| crystal | system | method | remark | transition level above valence band of 4H-SiC (+1/0) [eV] |
|---|---|---|---|---|
| missing C atom near the interface of SiO2 on the polar faces of 4H-SiC | 1.3 Å deep in 4H-SiC from interface 1, SiO2 on the (0001) Si face, 4-fold Si-coordinated site | HISS | one site in one model; the defect moves or rebonds away from this site; includes a wider rearrangement of the stack; the same calculation in HSE06 missed its lab check | 1.92 |